Compound	Symmetry	System	Method	Remark	Energy of formation [eV]
V<sub>2</sub>CrCo	P4/mmm, No. 123	neutral v<sub>Cr</sub> center, 32 atoms per supercell, pure elements as reference	BEEF-vdW	doubtful: it includes the strain energy of another functional's geometry	2.15